Calculated properties

Formula, Space group, Method, Remark, Result
CaNi2O3(O2), Pmmn, r2SCAN meta-GGA, -, maximum local magnetic moment 0.81 μB; μ_0M_s 0.00 T; ferromagnetic stabilization energy relative to the lowest competing magnetic order -24 meV per magnetic atom
CoTi₄N₂, Cmcm, r²SCAN+rVV10, the magnetic order is undecided, maximum local magnetic moment 0.71 μB; μ_0M_s 0.00 T; unsigned degree of spin polarisation at E_F 0.00 %; ferromagnetic stabilization energy relative to the lowest competing magnetic order -5 meV per magnetic atom